Computed values

lithium tantalum niobium oxide Li2TaNbO6 (space group R3), -3% uniaxial strain along [11-20] / MACE-MPA-0 (machine-learned potential) / average volume per atom: 10.8 Å³/atom
Ti3GeO8 (space group Cmmm), +2.4% biaxial strain in the (010) plane, other dimensions held / GFN1-xTB (tight binding) / computed band gap: 1.70 eV